DFT results

With hybrid DFT (HSE06), we obtain for an O monovacancy close to the am-SiO₂/beta-Ga₂O₃(010) heterointerface (0.8 Å into the β-Ga2O3 from interface 1, at a site bonded to 2 Ga + 1 Si) (remark: one site in one model; a metastable level; includes a wider rearrangement of the stack; this method missed its lab check; includes rebonding) a vertical level above valence band of β-Ga2O3 (charge +1 to +2) of 1.23 eV, a relaxation energy after the vertical transition (charge +1 to +2) of 1.93 eV and a mass-weighted displacement ΔQ between the charge states (+2/+1) of 9.4 amu^½ Å.